Simulation summary

layered hexagonal MoMgN2, biaxial ε∥ = +1.5%, (10-10) plane by DD-r²SCANH → calculated min. direct gap 2.171 eV
Al2B2P3Sb [#160] by mTASK → calculated min. direct gap 1.292 eV